Calculated properties

| formula | space group | system | functional | result |
|---|---|---|---|---|
| Rb5Ca2As3 | #139 | - | DFT-PBE | average volume per atom 37 Å³/atom |
| (11-20) ZnSiN2 surface | #160 | 6.1 Å film | HSE06@PBE | CBM depth below vacuum 3.7 eV |